Co2Pt3Ni4 in No. 12, neutral platinum vacancy (next to 3 Co, 7 Ni and 2 Pt), 36-site supercell; DFT (LDA); N(E) within ~0.4 eV of E_F 1.345 states/eV per atom; spin polarisation of the electronic states near the Fermi level -49.28 %; total spin moment m_s of the cell 28.47 μB; largest single-site spin moment (m_max) 1.825 μB
Cd3Se2Te in Imm2, (010) surface, 13.2 Å film; EV93; ionisation energy 5.08 eV
W2Rh3Co3 in No. 187, neutral tungsten-on-rhodium antisite, 24-site supercell; DFT (r2SCAN); mean outward NN displacement Δr around the defect 0.007 Å; largest displacement of a host atom 0.041 Å
Gd6MoO12 in No. 148, nitrogen substitutional on oxygen (next to 4 Gd), dopant: N, 4.17%; DFT (r2SCAN) (remark: doubtful); total spin moment m_s of the cell 83 μB; largest single-site spin moment (m_max) 6.745 μB
Ba2AuIn4Ge3 in No. 21, bismuth substitutional on germanium (4-fold site), 1 out of 9; rev-vdW-DF2 (remark: doubtful: it includes the strain energy of another functional's geometry); substitution energy 0.19 eV
CoNiCu in No. 129; EAM (force field); compression modulus 147 GPa
Ba2MgZn3Ga4 in No. 21, cobalt substitutional on zinc (5-fold site), 1 out of 9; DFT (PBEsol); N(E) within ~0.4 eV of E_F 0.601 states/eV per atom
rubidium metaphosphate in No. 14; TASK; calculated band gap E_g 8.25 eV
Ca2Rh4AlSi3 in No. 115, neutral aluminum vacancy, 40-site supercell; DFT (PBEsol); N(E) within ~0.4 eV of E_F 0.403 states/eV per atom
Hf3GaN in No. 63, neutral native nitrogen interstitial, 30-site supercell; hybrid DFT (HSE06); N(E) within ~0.4 eV of E_F 0.347 states/eV per atom
HfNb2B4 in No. 71, neutral boron vacancy (3-fold site), 35-atom supercell, elemental reference states; r2SCAN+D3(BJ)-ATM; formation energy E_f 2.84 eV
Zr3PdCu2Al3 in No. 189, silver substitutional on copper, 1 out of 12; PET-OMAD-S (machine-learned potential); substitution energy 0.45 eV
zinc selenide in No. 160; hybrid DFT (HSE06); calculated band gap E_g 2.35 eV [experimental value: ZnSe (F-43m): band gap = 2.6 eV (0 K)]
W4CoCuAl10 in Pmmm; AM05; N(E) within ~0.4 eV of E_F 0.370 states/eV per atom; spin polarisation of the electronic states near the Fermi level -41.24 %; largest single-site spin moment (m_max) 1.397 μB
Ta3Nb2TiC6 in No. 2, neutral carbon vacancy (next to 3 Nb and 3 Ta), 24-site supercell; DFT (r2SCAN); N(E) within ~0.4 eV of E_F 0.323 states/eV per atom
TaNbW6 (010) surface in No. 44, 4.5 Å slab; DFT (PBEsol); N(E) within ~0.2 eV of E_F 1.149 states/eV per atom
BaCu6As2 in P4/mmm, Ge substituting for As, 1 in 8; rev-vdW-DF2; N(E) within ~0.4 eV of E_F 0.316 states/eV per atom
MgSc2Pd3 (10-10) surface in No. 164, 4.0 Å slab; WC; electron work function 3.15 eV
delafossite silver indium oxide in No. 166; SOGGA; calculated largest gap near E_F 0.232 eV; calculated energy of the lowest unoccupied state relative to the highest occupied state 0.232 eV [experimental value: band gap = 1.9 eV (α, delafossite)]
Ag3Ga2AlSe6 in No. 82, cadmium substitutional on gallium (site 2 of 3), 1 out of 4; DFT (r2SCAN); substitution energy 1.01 eV
MgCd2S2Se (100) surface in No. 44, 4.1 Å slab; HISS; ionisation energy 7.00 eV
Ni2Cu in C2/c, (001) surface, 4.0 Å film; hybrid DFT (HSE06) (remark: doubtful: the cells may be in different spin or electronic states, so their differences needn't come from the stated change); N(E) within ~0.2 eV of E_F 0.293 states/eV per atom; spin polarisation of the electronic states near the Fermi level -17.55 %; largest single-site spin moment (m_max) 0.983 μB
Y3AgZn2 in No. 123; DFT (PBEsol); frequency of the lowest Γ-point optical mode (negative values denote imaginary frequencies) 75.70 cm^-1
Zn3AsBr2I in No. 6, neutral bromine vacancy (3-fold site), 28-site supercell; hybrid DFT (HSE06); calculated largest gap near E_F 1.642 eV; calculated energy of the lowest unoccupied state relative to the highest occupied state 0.000 eV